Calculated properties

When wurtzite GaN with Gd on 8.33% of the cation sites ((0001) film at 0% biaxial strain, one quasi-random Ga44Gd4N48 cell) is calculated with r2SCAN+rVV10 (remark: not checked against measurements), the √(C_33^D/ρ) is 7.36 km s⁻¹. When an O atom (bonded to 3 Ga; 2.85 Å from the defect) at an O vacancy holding two H (charge 0; as two H on metals; the missing O was bonded to 3 Ga; nearest metals Ga at 1.6 Å, Ga at 1.8 Å, Ga at 2.7 Å, Ga at 2.8 Å and Ga at 3.4 Å) in Ga2O3 in the amorphous phase is calculated with r²SCAN (remark: such values missed their lab check; a learned potential made the glass), the ¹⁷O quadrupole coupling constant (C_Q) is 6.31 MHz and the asymmetry parameter η of the electric field gradient tensor is 0.45. We ran HSE06 on r2SCAN geometries on heavily doped Ge (Fd-3m) with Al substituting for 1.85% of the host atoms (8.1×10²⁰ cm⁻³) (periodic dopants in charge state q = 0, undoped lattice parameters from r2SCAN, w/o SOC, CB edge taken as E_c(L)) (remark: not checked against measurements) and found that its rms hole–defect scattering matrix element of the dopant multiplied by supercell volume Ω, for q = 0.64 Å⁻¹ at 0.47 eV from the valence band maximum is 20 eV Å³. When a surface C atom (bonded to 3 H, and to C of the adsorbate; 1.7 Å below the adsorbate-free surface's top heavy atom) beside reacted acetic acid (turned into C3H7O2 (with CH3 from the slab, on Si)) on amorphous SiO2 surface with Si-CH3 species at an areal density of 4.1 nm⁻² (coverage 0.69 × 10¹⁴ cm⁻²) is calculated with PBEsol ΔSCF on r2SCAN+rVV10 geometries (remark: its lab check passed, but had no case like this; one small patch, and a learned potential made the glass; other products may be lower), the BE(C 1s) relative to E_vac of the surface prior to adsorption (single-line experimental calibration) is 289.31 eV. We ran ωB97M-V/C-PCM//B3LYP-D4 on the HF-assisted hydrolysis of the B–F bond of [B(OH)2F-F]⁻ in aqueous solution (dissociative route in 1 M etchant with 3 extra explicit solvent waters) (remark: this method missed its lab check) and found that its complexation free energy at 25 °C (reactant complex minus separated reactants) is 7.6 kJ/mol, its Gibbs energy of the first transition state relative to the separated reactants (B-F breaks and H transfer, 25 °C) is 62.0 kJ/mol, its free-energy change at 25 °C from the separated reactants to the intermediate with the bond broken and the site left vacant is 29.7 kJ/mol, its G(TS2) − G(separated reactants) for the B–O bond-forming and H-transfer step at 25 °C is 42.3 kJ/mol and its product-complex free energy at 25 °C, referenced to the free reactants is 31.4 kJ/mol. When the gas-phase ion-pair formation e⁻ + Zr(O)H2 → Zr(O)H⁺ + H⁻ + e⁻ is calculated with B2GP-PLYP-D3(BJ)//ωB97X-D3(BJ) (remark: not checked against measurements), the minimum energy thermochemically required for the reaction at 0 K is 9.34 eV. We ran r2SCAN ΔSCF on r2SCAN+rVV10 geometries on a Ga atom (bonded to 3 C, and to N of the surface) of intact adsorbed GaMe3 on clean (10-10) surface of AlN (coverage 1.08 × 10¹⁴ cm⁻²) (remark: not checked against measurements; partly dissociated, with a bond stretched by over 18%; at best metastable, as a reacted form is lower) and found that its Ga 2p3/2 binding energy shift relative to Ga bonded to 3 C in gas-phase trimethylgallium is -1.27 eV, its initial-state part of the Ga 2p3/2 shift (relative to Ga bonded to 3 C in gaseous GaMe3) is 0.10 eV and its final-state (screening) part of the Ga 2p3/2 shift (relative to Ga bonded to 3 C in gaseous GaMe3) is -1.37 eV. We ran r2SCAN with semicore states on a Ga atom (bonded to 5 O at 1.83 to 2.10 Å) in a-InGaZnO4 (cooling rate 3 K/ps) (quenched structure 7, no defects) (remark: such values missed their lab check; a learned potential made the glass) and found that its C_Q (e²qQ/h) of ⁷¹Ga is -7.3 MHz. When the reaction MoCl5 → MoCl4* + Cl* at a full inhibitor layer of trichloro(propyl)silane (bound by Si(nPr)Cl3 → SiC3H7* + 3 Cl*; 1.3 per nm²) on W (110), bare (lateral cell area 1.48 nm², under 10 Pa of gas) is calculated with transition-state theory on r2SCAN+rVV10 (remark: not checked against measurements; from a constrained structure, not a true saddle; the inhibitors move aside, over an unknown barrier; with estimated vibrations), the log10 of the fraction of impinging molecules that react at 400 °C is 0.0. We ran HSE06 ΔSCF on r2SCAN+rVV10 geometries on an N atom (in C6H18N3Zr; bonded to 2 C and Zr) of reacted Zr(NMe2)4 (split into C6H18N3Zr (on Hf and O) and C2H7N (with H from the slab, with no bond to the surface)) on hydroxylated monoclinic HfO2(-111), with 2.3 terminal OH and 2.3 bridging OH per nm² (coverage 0.76 per nm²) (remark: its lab check passed, but had no case like this; other products may be lower) and found that its BE(N 1s) relative to E_vac of the surface prior to adsorption (single-line experimental calibration) is 402.67 eV. When H_i in a-In-Ga-Zn-O (In:Ga:Zn = 1:1:2) (model 4 (162 atoms/cell), Fermi level at E_C, reservoir ½H2) is calculated with HSE (remark: a learned potential made the glass; not checked against measurements; includes a lasting rearrangement of the glass), the E_form at the most stable site (OH beside 2 trapped e⁻, q = -1) is -0.40 eV. When N on O's site in amorphous In-Zn oxide (In:Zn = 1:1) (at an O site originally bonded to Zn at 1.97 Å, In at 2.17 Å, In at 2.17 Å, In at 2.22 Å) is calculated with DD-PBE0 (remark: a learned potential made the glass; not checked against measurements, and a related check on crystals missed; a single hole may be bound too weakly; one site in one model), the effective correlation energy U is -0.30 eV. When the reaction Ru(CH2CHCHCH2)(PhEt)(g) + 4 NH3(g) → Ru(s) + PhEt(g) + 4 HCN(g) + 7 H2(g) (PhEt: ethylbenzene) is calculated with ωB97M-V with measured sublimation enthalpies (remark: this method missed its lab check), the ΔH_298K for the reaction is 5.65 eV. When the etch step (*Si)GeF3 + HF(g) + H2O(g) → *SiH + GeF4(g) + H2O(g) (HF breaking the last Ge-Si back bond, with H2O as the proton's relay) on mono-H-terminated Si(111), one H per top-layer Si (cell area 1.15 nm²) is calculated with transition-state theory on HSE06-D3(BJ)//r2SCAN+rVV10 (remark: r2SCAN+rVV10 missed its lab check on barriers), the log10(k/s⁻¹) from the adsorbed state at 25 °C is -22.6, the log10(k/s⁻¹) from the adsorbed state at 250 °C is -8.2 and the log10(k/s⁻¹) from the adsorbed state at 600 °C is -0.5. When the Ca–Zr pair (neutral atoms, isolated) (lowest state identified, atoms colliding head-on, vs. initial relative kinetic energy) is calculated with scalar-relativistic r2SCAN (remark: not checked against measurements), the turning-point distance for a collision energy of 300 eV is 0.814 Å, the turning-point distance for a collision energy of 1000 eV is 0.564 Å and the turning-point distance for a collision energy of 3000 eV is 0.3862 Å. When decomposition of adsorbed Al(CH3)F to adsorbed AlF and adsorbed CH3 on the Rh(111) surface is calculated with optB88-vdW//rev-vdW-DF2 (remark: this method puts whole depositions too far uphill), the surface reaction energy ΔE, each adsorbate in its own cell is -0.11 eV. We ran HSE06 ΔSCF on an N atom (bonded to 3 Si at 1.71 to 1.80 Å; 0.0 Å from the defect's centre; 3.2 Å into the amorphous Si3N4 from the interface at the metal face (0001) of Al0.25Ga0.75N) at an N dangling bond (backed by two Si) (charge -1; 3.2 Å into the amorphous Si3N4 from the interface at the metal face (0001) of Al0.25Ga0.75N) in a stack of Al0.25Ga0.75N with Si3N4 films on its polar faces (remark: atoms' shifts narrowly missed their lab check; one small model of the interface; the defect has rebonded away from its first site; includes this model's interface dipole) and found that its N 1s binding energy shift referenced to the average in the interior of defect-free Al0.25Ga0.75N is -0.74 eV. When the gas-phase dissociation In(allyl)Me → InMe + allyl is calculated with PBE0-D3(BJ)//ωB97X-D3(BJ) (remark: not checked against measurements), the bond dissociation energy (BDE) at 0 K is 0.54 eV. When the etch step (*C)3CH + H2O(g) → (*C)3C(OH) + H2(g) (H2O replacing H) on diamond(111), with one H on each top C atom (cell area 0.88 nm²) is calculated with r2SCAN+rVV10 (remark: not checked against measurements), the adsorption energy of the unreacted molecule (negative = exothermic) is -0.13 eV, the overall reaction energy, separated reactants to separated products is 0.83 eV, the reaction energy to the adsorbed products, referenced to the separated reactants, excluding desorption is 0.77 eV and the energy to desorb the gaseous product is 0.06 eV. When the dissociation of Al(CH3CH(CH2)CH3)3Br* into Al(CH3CH(CH2)CH3)2Br* and CH3CH(CH2)CH3* on Al-terminated Al3Ta(110) is calculated with harmonic transition-state theory on rev-vdW-DF2 (remark: this method missed its lab check on barriers; only an estimate, as no saddle converged), the log10 of the forward rate constant in s⁻¹ at 200 °C is 7.4, the log10 of the forward rate constant in s⁻¹ at 300 °C is 8.3, the log10 of the forward rate constant in s⁻¹ at 400 °C is 8.9 and the log10(k_rev/s⁻¹) at 300 °C, per site at unit coverages is 3.9. When the gas-phase ion-pair formation e⁻ + GaMe(OAc) → GaMe⁺ + OAc⁻ + e⁻ is calculated with ωB97M-V//ωB97X-D3(BJ) (remark: not checked against measurements), the minimum energy thermochemically required for the reaction at 0 K is 7.68 eV. When Pca2_1 ZrO2:Sn with 3.12% Sn on the cation sublattice and 3.12% uncompensated O vacancies on the O sublattice (zero stress, single Zr31SnO62 SQS, homogeneous polarization switching via Pbcm, O ions crossing the cation planes) is calculated with r²SCAN (remark: not checked against measurements), the ferroelectric switching barrier is 131.4 meV per formula unit, the E_reversed − E_initial (dopants fixed in place) is 14.7 meV per formula unit and the P_s = ΔP/2 along the c axis is 67.9 μC/cm2. When one triplet O2 molecule in Si40C44H60 model of a-SiC:H at 42 at% H (energetically preferred site in one glass model, centered 2.92 Å from the nearest atom of the unperturbed network, closest approach O–H at 2.63 Å) is calculated with r2SCAN+rVV10 (remark: not checked against measurements; the glass is a bond-switching model; the search can miss sites where the gas takes an electron or reacts), the insertion energy (from the gas phase, negative when bound) is -0.33 eV and the zero-point correction to the dissolution energy is 0.01 eV. We ran r2SCAN+rVV10 on the reaction SiH2(g) + H* → SiH3* (insertion in a surface bond) at a surface Si atom on H-covered Si(001)-2×1, with one Ge atom just under the site (2.36 nm² cell) (remark: not checked against measurements; no saddle was found) and found that its activation energy from the start of the reaction path is 0.00 eV. We ran scalar-relativistic Hartree-Fock on the F–K pair (neutral atoms, isolated) (lowest electronic state found, relative to the separated-atom limit) (remark: not checked against measurements) and found that its interatomic potential energy U(r) at r = 0.4 Å is 818.5 eV, its interatomic potential energy U(r) at r = 0.45 Å is 619.1 eV, its interatomic potential energy U(r) at r = 0.5 Å is 469.0 eV, its interatomic potential energy U(r) at r = 0.6 Å is 260.9 eV, its interatomic potential energy U(r) at r = 0.7 Å is 147.5 eV and its interatomic potential energy U(r) at r = 0.8 Å is 86.43 eV. We ran PBEsol + Landauer transport on the bcc Mo(110) / I4/mmm Al4Ca(100) junction (stacking from bottom to top, 21:3 coincidence cell, strain ≤ 0.8%, close-packed rows rotated by 9° from one crystal to the next) (remark: the same calculation in r2SCAN missed its lab check on sharp joins of pure metals; an idealized interface) and found that its specific resistance is 2.52 fΩ m², its R̄ (incident from bottom Mo) is 79.1 %, its average reflection probability of electrons arriving from the overlying Al4Ca is 47.8 % and its areal Landauer conductance is 0.2515 ×10¹⁵ S/m². When the solution-phase oxidation by ClO⁻ of the Si–Si linkage in SiH2(SiH3)–SiH3 (a cluster mimicking silicon, with water as solvent) (3 more waters included explicitly, 1 mol dm⁻³ etchant, oxidation proceeds stepwise) is calculated with ωB97M-V/C-PCM//B3LYP-D4 (remark: this method missed its lab check), the complexation free energy at 25 °C (reactant complex minus separated reactants) is 37.3 kJ/mol, the Gibbs energy of activation Δ‡G for TS1 measured from the isolated reactants (formation of the Si-O bond, 25 °C) is 51.8 kJ/mol, the Gibbs energy of the addition intermediate at 25 °C measured from the isolated reactants is 44.2 kJ/mol, the Gibbs energy of the second transition state relative to the separated reactants (Si-O forms, Si-Si breaks and O-Cl breaks, 25 °C) is 59.1 kJ/mol and the product-complex free energy at 25 °C, referenced to the free reactants is -451.5 kJ/mol. When the band of the antisymmetric Mo-F stretch of F bonded to Mo (mixed with the torsion of NH2 bonded to Si; the lower in wavenumber of 2 such; one mode per cell) at the reacting site after the step N-MoF5* + NH3 → N-MoF4(NH2)* + HF (earlier: MoF6 binds at N-H and loses F as HF; one surface proton had also moved) on β-Si3N4(0001) with 6.0 NH2/nm² and 6.0 NH/nm² (simulation cell of 1.5 nm²) is calculated with rev-vdW-DF2 (remark: not checked against measurements; the product may have lower forms; less sure, as it couples to atoms that were held), the out-of-plane IR intensity per cell is 0.8 km/mol. When the reaction TaCp(NH)(CO)2* → TaCp(NH)(CO)* + CO* on N-terminated ε-TaN(10-11) is calculated with optB88-vdW//rev-vdW-DF2 (remark: this method puts whole depositions too far uphill), the surface reaction energy ΔE, each adsorbate in its own cell is -0.12 eV. When Co_2 cluster supported on a WS2 monolayer (lowest-energy structure found, unreacted with the surface) is calculated with r2SCAN+rVV10 (remark: this method missed its lab check; rests on an intact structure that is metastable against reacting with the surface), the island binding energy per atom with respect to well-separated adatoms (> 0 if bound) is 0.21 eV, the dissociation energy for loss of one atom as an isolated adatom is 0.42 eV and the E_b/n relative to isolated gas-phase atoms (positive = bound) is 2.35 eV. When anatase-phase TiO2 with 1 Be substituted for Ti and 1 O atom removed in a cell of 12 formula units (lowest-energy configuration found, relaxed to zero stress, space group Cm) is calculated with HSE06 on r2SCAN+rVV10 geometries (remark: not checked against measurements), the theoretical VBM–CBM gap is 4.17 eV. We ran r2SCAN+rVV10 on wurtzite AlN with B on 25% of the cation sites, with the dopants confined to every second basal plane (stress-free, Al36B12N48 cell) and found that its effective coordination number of Al is 3.9, its average bond distance of Al to its bonded neighbors is 1.870 Å, its effective coordination number of B is 3.5, its average bond distance of B to its bonded neighbors is 1.604 Å, its effective coordination number of N is 3.3 and its average bond distance of N to its bonded neighbors is 1.760 Å.